Relaxed structures from a DFT study of interstitial F at the Si core of the 90° Shockley partial in SiC (F-43m)

They can include metastable forms and reference structures, such as a clean host or a free molecule. Learned potentials proposed many of the starting structures, and made any amorphous part.

The defect in the dipole's cell (C288FSi288, charge -1, net moment 0.1 μB), relaxed in r2SCAN:
577
Lattice="15.0888 -15.1411 0.0158 16.9147 15.1411 -0.0209 0 0 12.3218" pbc="T T T"
C 12.049 -10.412 0.011
Si 13.831 -9.775 0.01
C 8.441 -7.876 0.018
C 13.82 -7.881 0.008
Si 15.604 -7.251 0.007
Si 20.9 -7.254 0.005
Si 10.239 -7.232 0.007
C 15.644 -5.362 0.006
C 20.924 -5.382 0.008
Si 22.696 -4.789 0.024
Si 6.59 -4.693 0.011
Si 12.09 -4.71 0.004
Si 17.431 -4.731 0.004
C 22.752 -2.903 0.024
C 27.84 -2.922 0.006
C 6.497 -2.809 0.004
C 12.204 -2.815 0.003
C 17.543 -2.843 0.001
Si 2.852 -2.196 0.005
Si 14.051 -2.193 0.003
C 2.567 -0.309 0.01
F 9.853 -0.317 0.008
C 14.338 -0.309 0.005
Si 5.913 0.357 0.005
Si 11.24 0.46 0.011
C 16.296 2.215 -0.002
C 27.262 2.158 0.005
Si 18.094 2.845 -0.005
Si 29.036 2.832 -0.007
Si 12.837 2.882 -0.002
C 12.861 4.745 0.004
C 18.16 4.736 0.001
C 23.551 4.687 0.028
Si 25.35 5.337 0.005
Si 9.337 5.368 -0.006
Si 14.631 5.368 0.002
Si 19.954 5.356 0.004
C 9.336 7.227 0.001
C 14.631 7.246 0.006
C 19.965 7.254 0.002
Si 11.099 7.841 0.021
Si 16.397 7.882 -0.001
Si 21.753 7.889 0.006
C 11.077 9.705 0.048
C 16.354 9.769 -0.005
C 21.722 9.788 -0.005
Si 12.822 10.348 0.005
Si 18.118 10.405 -0.009
C 18.013 12.294 -0.019
Si 23.544 2.76 0.065
Si 24.52 -2.326 0.17
C 25.056 -0.502 0.605
C 26.588 -0.496 1.315
C 13.043 -12.935 1.546
Si 14.804 -12.294 1.549
C 14.731 -10.405 1.549
C 20.019 -10.364 1.536
Si 16.499 -9.769 1.548
C 11.127 -7.882 1.549
C 16.487 -7.884 1.546
C 21.77 -7.883 1.543
Si 12.927 -7.249 1.549
Si 18.257 -7.248 1.546
C 18.29 -5.368 1.544
C 7.544 -5.295 1.547
C 12.966 -5.349 1.549
Si 20.064 -4.751 1.547
Si 9.361 -4.652 1.518
Si 14.773 -4.727 1.547
C 20.151 -2.868 1.54
C 14.888 -2.836 1.548
C 9.398 -2.73 1.473
Si 16.705 -2.202 1.54
Si 11.337 -2.148 1.528
C 22.178 -0.381 1.49
C 16.961 -0.316 1.529
Si 18.777 0.313 1.5
Si 30.162 0.312 1.51
C 3.238 2.229 1.533
C 13.662 2.222 1.544
C 18.972 2.203 1.529
C 8.429 2.33 1.509
Si 20.801 2.808 1.533
Si 4.963 2.907 1.522
Si 10.192 2.889 1.537
Si 15.442 2.851 1.541
C 15.5 4.736 1.542
C 20.851 4.713 1.543
C 26.242 4.67 1.539
C 10.215 4.754 1.536
Si 6.687 5.402 1.518
Si 11.982 5.362 1.547
Si 17.279 5.367 1.54
C 17.288 7.257 1.541
C 22.666 7.256 1.549
Si 13.743 7.863 1.548
Si 19.068 7.889 1.54
C 13.707 9.742 1.548
C 19.03 9.782 1.534
Si 15.456 10.39 1.536
Si 20.808 10.425 1.533
C 15.361 12.276 1.523
Si 17.097 12.928 1.522
C 16.871 14.821 1.516
Si 11.127 -9.799 1.552
Si 23.542 -7.3 1.552
Si 7.542 -7.226 1.559
C 23.539 -5.451 1.56
Si 25.288 -4.843 1.625
C 3.795 -2.826 1.553
Si 21.924 -2.271 1.554
Si 26.961 -2.333 1.554
Si 5.568 -2.143 1.555
C 5.18 -0.277 1.578
C 11.792 -0.276 1.587
Si 3.406 0.336 1.555
Si 13.554 0.333 1.575
Si 8.134 0.508 1.599
Si 26.265 2.731 1.552
Si 22.655 5.333 1.568
C 11.983 7.228 1.557
C 25.261 -3 1.714
C 24.385 2.11 1.656
Si 23.922 0.233 1.868
C 9.126 -0.282 2.986
C 29.269 -0.337 3.01
Si 21.347 0.27 3.02
Si 27.395 0.265 2.963
Si 7.565 2.981 3.05
C 15.702 -12.926 3.089
Si 17.452 -12.284 3.092
C 12.045 -10.42 3.089
C 17.387 -10.401 3.089
Si 13.829 -9.779 3.088
Si 19.142 -9.758 3.087
C 8.44 -7.879 3.097
C 13.82 -7.885 3.087
C 19.127 -7.886 3.086
Si 15.604 -7.254 3.086
Si 20.89 -7.272 3.085
Si 10.235 -7.225 3.087
C 15.645 -5.366 3.084
C 20.901 -5.416 3.087
C 10.255 -5.299 3.078
Si 22.666 -4.847 3.093
Si 12.08 -4.7 3.088
Si 17.43 -4.733 3.084
Si 6.648 -4.631 3.089
C 22.677 -3.021 3.089
C 27.843 -2.907 3.102
C 12.168 -2.801 3.095
C 17.54 -2.848 3.08
C 6.635 -2.658 3.082
Si 2.852 -2.198 3.087
Si 14.034 -2.194 3.091
Si 19.329 -2.221 3.077
Si 8.602 -2.112 3.053
C 2.588 -0.309 3.091
C 14.326 -0.313 3.118
C 19.559 -0.334 3.057
Si 0.801 0.323 3.074
Si 16.13 0.323 3.088
Si 10.88 0.359 3.082
Si 6.065 0.503 3.087
C 11.022 2.237 3.074
C 16.298 2.212 3.079
C 21.665 2.16 3.096
C 27.238 2.164 3.064
C 5.822 2.358 3.067
Si 18.097 2.842 3.073
Si 29.025 2.822 3.06
Si 12.799 2.853 3.081
C 12.849 4.732 3.086
C 18.164 4.737 3.078
C 23.547 4.685 3.128
C 7.573 4.822 3.062
Si 25.35 5.333 3.087
Si 9.344 5.39 3.075
Si 14.622 5.359 3.083
Si 19.96 5.36 3.082
C 9.339 7.244 3.082
C 14.627 7.241 3.086
C 19.976 7.267 3.079
Si 11.106 7.84 3.103
Si 16.395 7.88 3.081
Si 21.77 7.908 3.084
C 11.088 9.694 3.129
C 16.354 9.768 3.076
C 21.757 9.833 3.074
Si 12.823 10.354 3.094
Si 18.117 10.405 3.072
C 18.013 12.293 3.063
Si 14.458 12.915 3.055
Si 23.533 2.761 3.185
Si 24.356 -2.35 3.266
C 23.85 -0.516 3.729
C 22.314 -0.502 4.404
Si 8.16 0.514 4.362
C 26.731 -0.382 4.548
C 13.029 -12.938 4.622
Si 14.799 -12.298 4.627
C 14.728 -10.408 4.629
C 20.025 -10.364 4.635
Si 11.145 -9.777 4.63
Si 16.497 -9.772 4.628
C 11.137 -7.87 4.626
C 16.484 -7.887 4.627
C 21.773 -7.875 4.629
Si 18.254 -7.253 4.625
Si 23.545 -7.287 4.64
Si 7.542 -7.225 4.637
Si 12.932 -7.245 4.626
C 12.971 -5.351 4.622
C 18.286 -5.376 4.625
C 23.542 -5.432 4.645
C 7.547 -5.293 4.632
Si 20.058 -4.765 4.625
Si 9.366 -4.662 4.633
Si 14.776 -4.73 4.624
C 20.139 -2.892 4.62
C 3.806 -2.823 4.619
C 14.893 -2.844 4.622
C 9.406 -2.737 4.643
Si 21.907 -2.328 4.611
Si 26.955 -2.274 4.632
Si 16.706 -2.204 4.62
Si 5.579 -2.135 4.617
C 5.209 -0.269 4.628
C 16.959 -0.319 4.62
Si 3.438 0.338 4.62
Si 13.455 0.336 4.648
Si 18.757 0.316 4.602
Si 30.141 0.31 4.57
C 3.25 2.231 4.617
C 13.646 2.22 4.622
C 18.959 2.208 4.617
C 8.439 2.337 4.577
Si 15.434 2.845 4.617
Si 20.781 2.822 4.621
Si 26.334 2.81 4.637
Si 4.976 2.906 4.619
Si 10.201 2.905 4.612
C 15.498 4.734 4.622
C 20.844 4.724 4.627
C 26.276 4.715 4.622
C 10.218 4.768 4.615
Si 22.649 5.345 4.648
Si 6.691 5.409 4.609
Si 11.987 5.368 4.629
Si 17.279 5.365 4.619
C 11.987 7.233 4.64
C 17.29 7.257 4.62
C 22.664 7.264 4.63
Si 13.747 7.864 4.628
Si 19.07 7.889 4.619
C 13.713 9.739 4.628
C 19.035 9.784 4.612
Si 15.458 10.395 4.615
Si 20.814 10.428 4.612
C 15.362 12.284 4.601
Si 17.101 12.932 4.6
C 16.872 14.823 4.584
Si 25.298 -4.83 4.684
C 25.276 -2.978 4.74
Si 11.306 -2.15 4.654
C 11.597 -0.267 4.687
C 24.556 2.143 4.741
Si 24.986 0.259 4.953
C 7.829 -0.282 6.035
Si 21.523 0.261 6.047
Si 8.326 -2.137 6.121
C 19.653 -0.337 6.098
C 29.351 -0.34 6.124
Si 16.115 0.322 6.148
Si 27.56 0.264 6.081
C 21.697 2.161 6.137
C 5.871 2.26 6.148
Si 7.586 2.939 6.127
C 7.576 4.793 6.142
C 18.027 12.302 6.143
Si 14.464 12.907 6.142
C 15.703 -12.925 6.167
Si 17.454 -12.285 6.168
C 12.049 -10.412 6.172
C 17.389 -10.397 6.168
Si 13.831 -9.775 6.17
Si 19.142 -9.742 6.166
C 8.441 -7.875 6.178
C 13.82 -7.883 6.168
C 19.133 -7.869 6.167
Si 15.604 -7.253 6.167
Si 20.901 -7.251 6.168
Si 10.239 -7.235 6.169
C 15.645 -5.366 6.165
C 20.924 -5.38 6.17
C 10.271 -5.325 6.16
Si 22.697 -4.788 6.185
Si 6.6 -4.687 6.172
Si 12.092 -4.714 6.164
Si 17.432 -4.733 6.164
C 22.752 -2.903 6.185
C 27.841 -2.92 6.168
C 6.525 -2.796 6.165
C 12.203 -2.824 6.16
C 17.546 -2.847 6.158
Si 2.874 -2.191 6.166
Si 14.044 -2.199 6.161
Si 19.341 -2.219 6.152
C 2.626 -0.304 6.173
C 14.317 -0.316 6.157
Si 0.81 0.323 6.153
Si 6.049 0.366 6.166
C 16.291 2.213 6.158
C 27.262 2.159 6.166
C 11.076 2.342 6.162
Si 18.091 2.845 6.155
Si 23.544 2.76 6.225
Si 29.036 2.833 6.154
Si 12.832 2.893 6.163
C 18.16 4.737 6.161
C 23.55 4.687 6.189
C 12.87 4.761 6.168
Si 25.35 5.338 6.166
Si 9.344 5.385 6.155
Si 14.634 5.375 6.164
Si 19.954 5.358 6.165
C 9.338 7.239 6.162
C 14.637 7.254 6.167
C 19.968 7.258 6.163
Si 11.103 7.848 6.182
Si 16.401 7.887 6.16
Si 21.757 7.894 6.167
C 11.079 9.711 6.209
C 16.361 9.776 6.156
C 21.73 9.796 6.156
Si 12.824 10.352 6.166
Si 18.126 10.412 6.152
Si 24.52 -2.326 6.331
Si 10.923 0.494 6.301
C 25.055 -0.501 6.766
Si 8.828 0.505 7.391
C 26.586 -0.495 7.476
C 9.416 -2.724 7.631
C 13.045 -12.934 7.705
Si 14.806 -12.293 7.707
C 14.732 -10.405 7.708
C 20.025 -10.366 7.695
Si 11.127 -9.799 7.714
Si 16.5 -9.769 7.708
C 11.127 -7.882 7.711
C 16.487 -7.884 7.707
C 21.772 -7.883 7.705
Si 12.928 -7.252 7.709
Si 23.543 -7.298 7.716
Si 7.545 -7.223 7.721
Si 18.257 -7.248 7.707
C 12.968 -5.355 7.707
C 18.29 -5.368 7.705
C 23.54 -5.449 7.722
C 7.549 -5.289 7.71
Si 20.064 -4.751 7.709
Si 9.37 -4.654 7.68
Si 14.775 -4.731 7.705
C 20.151 -2.868 7.701
C 3.819 -2.809 7.714
C 14.893 -2.842 7.701
Si 21.924 -2.271 7.715
Si 26.961 -2.332 7.715
Si 11.351 -2.152 7.687
Si 16.709 -2.203 7.695
Si 5.606 -2.137 7.726
C 22.178 -0.381 7.65
C 11.782 -0.3 7.739
C 16.974 -0.318 7.672
Si 3.471 0.345 7.715
Si 13.532 0.325 7.71
Si 18.784 0.313 7.652
Si 30.166 0.313 7.665
C 3.253 2.231 7.692
C 13.661 2.219 7.702
C 18.975 2.203 7.687
C 8.451 2.32 7.651
Si 26.264 2.732 7.712
Si 15.44 2.849 7.7
Si 20.802 2.809 7.693
Si 4.976 2.905 7.68
Si 10.205 2.944 7.694
C 15.502 4.737 7.703
C 20.852 4.715 7.703
C 26.242 4.671 7.7
C 10.221 4.792 7.705
Si 22.656 5.335 7.728
Si 6.692 5.402 7.68
Si 11.992 5.377 7.708
Si 17.281 5.369 7.701
C 11.988 7.24 7.719
C 17.292 7.261 7.702
C 22.668 7.259 7.71
Si 13.747 7.87 7.708
Si 19.072 7.894 7.701
C 13.711 9.747 7.709
C 19.038 9.79 7.696
Si 15.459 10.394 7.696
Si 20.819 10.435 7.696
C 15.365 12.28 7.682
Si 17.103 12.931 7.68
C 16.879 14.822 7.666
Si 25.288 -4.842 7.787
C 5.321 -0.252 7.76
C 24.385 2.11 7.817
C 25.261 -2.998 7.875
Si 23.922 0.233 8.029
C 9.122 -0.264 9.136
Si 27.395 0.265 9.121
C 15.703 -12.925 9.246
Si 17.452 -12.283 9.249
C 12.046 -10.42 9.25
C 17.387 -10.4 9.247
Si 13.829 -9.779 9.248
Si 19.142 -9.758 9.244
C 13.82 -7.885 9.248
C 19.126 -7.887 9.246
Si 15.604 -7.253 9.247
Si 20.89 -7.274 9.247
Si 10.235 -7.223 9.25
C 15.645 -5.365 9.246
C 20.901 -5.417 9.249
C 10.257 -5.294 9.242
Si 12.086 -4.706 9.246
Si 17.43 -4.732 9.244
C 12.184 -2.815 9.246
C 17.54 -2.846 9.24
Si 2.855 -2.196 9.244
Si 14.049 -2.194 9.241
Si 19.328 -2.219 9.238
Si 8.612 -2.091 9.209
C 2.595 -0.307 9.228
C 14.38 -0.315 9.231
C 19.56 -0.332 9.216
C 29.269 -0.337 9.165
Si 0.803 0.324 9.22
Si 16.157 0.323 9.226
Si 21.348 0.271 9.18
C 11.028 2.236 9.226
C 16.307 2.214 9.234
C 27.238 2.164 9.224
C 5.814 2.352 9.233
Si 18.102 2.844 9.232
Si 29.025 2.822 9.219
Si 7.572 2.94 9.196
Si 12.806 2.853 9.237
C 12.851 4.733 9.246
C 18.167 4.739 9.239
C 7.575 4.797 9.215
Si 25.351 5.334 9.248
Si 9.34 5.389 9.242
Si 14.624 5.361 9.243
Si 19.962 5.362 9.243
C 9.336 7.244 9.249
C 14.629 7.242 9.246
C 19.978 7.269 9.241
Si 16.396 7.881 9.241
Si 21.772 7.911 9.246
C 16.355 9.769 9.237
C 21.76 9.835 9.237
Si 18.119 10.406 9.233
C 18.015 12.295 9.222
Si 14.458 12.915 9.214
C 8.441 -7.877 9.258
Si 22.666 -4.848 9.255
Si 6.651 -4.628 9.256
C 22.676 -3.021 9.251
C 27.843 -2.907 9.262
C 6.641 -2.659 9.254
Si 10.921 0.348 9.252
C 21.665 2.16 9.257
Si 23.533 2.762 9.345
C 23.548 4.686 9.289
Si 11.104 7.84 9.265
C 11.087 9.693 9.291
Si 12.822 10.354 9.255
Si 24.356 -2.35 9.428
Si 6.004 0.499 9.369
C 23.849 -0.516 9.891
Si 8.072 0.505 10.486
C 22.312 -0.502 10.566
C 26.732 -0.382 10.707
Si 30.138 0.309 10.725
C 8.425 2.315 10.737
C 16.866 14.823 10.733
C 13.028 -12.938 10.781
Si 14.797 -12.298 10.785
C 14.727 -10.408 10.789
C 20.019 -10.362 10.794
Si 11.145 -9.776 10.791
Si 16.496 -9.771 10.788
C 11.137 -7.869 10.787
C 16.484 -7.886 10.788
C 21.773 -7.884 10.788
Si 18.253 -7.252 10.786
Si 23.543 -7.291 10.803
Si 7.544 -7.224 10.799
Si 12.933 -7.244 10.788
C 18.285 -5.374 10.786
C 23.541 -5.435 10.808
C 7.547 -5.293 10.796
C 12.971 -5.349 10.785
Si 20.057 -4.764 10.786
Si 25.297 -4.832 10.846
Si 14.776 -4.727 10.785
Si 9.363 -4.645 10.796
C 20.137 -2.891 10.782
C 3.79 -2.832 10.781
C 14.894 -2.839 10.783
C 9.403 -2.713 10.806
Si 21.906 -2.328 10.773
Si 26.955 -2.275 10.792
Si 11.34 -2.151 10.797
Si 16.708 -2.2 10.781
Si 5.557 -2.144 10.784
C 5.108 -0.284 10.802
C 11.793 -0.278 10.761
C 16.965 -0.315 10.779
Si 3.376 0.335 10.787
Si 13.566 0.334 10.754
Si 18.76 0.318 10.763
C 3.235 2.231 10.778
C 13.667 2.222 10.776
C 18.962 2.209 10.777
Si 20.783 2.823 10.782
Si 26.335 2.81 10.797
Si 4.96 2.911 10.781
Si 10.185 2.877 10.759
Si 15.448 2.851 10.775
C 10.213 4.746 10.778
C 15.502 4.737 10.782
C 20.845 4.724 10.788
C 26.277 4.715 10.783
Si 22.65 5.346 10.809
Si 6.691 5.395 10.764
Si 11.981 5.358 10.786
Si 17.282 5.366 10.78
C 11.983 7.225 10.801
C 17.289 7.256 10.781
C 22.665 7.264 10.791
Si 13.744 7.859 10.788
Si 19.069 7.887 10.78
C 13.71 9.735 10.788
C 19.03 9.78 10.773
Si 15.455 10.392 10.775
Si 20.808 10.422 10.774
C 15.359 12.282 10.76
Si 17.097 12.93 10.758
C 25.275 -2.979 10.901
C 24.556 2.143 10.901
Si 24.987 0.259 11.114
C 7.654 -0.252 12.229
Si 21.52 0.262 12.21
Si 27.561 0.263 12.241
C 15.692 -12.926 12.328
Si 17.442 -12.283 12.332
C 17.385 -10.396 12.329
Si 19.138 -9.741 12.327
C 19.131 -7.868 12.327
C 10.269 -5.319 12.32
Si 19.339 -2.218 12.314
Si 8.281 -2.105 12.291
C 19.648 -0.336 12.264
C 29.352 -0.341 12.284
Si 0.78 0.32 12.314
Si 16.128 0.325 12.316
C 21.696 2.161 12.299
C 5.838 2.259 12.311
C 11.06 2.274 12.313
Si 7.567 2.92 12.285
C 7.567 4.779 12.302
Si 14.463 12.905 12.302
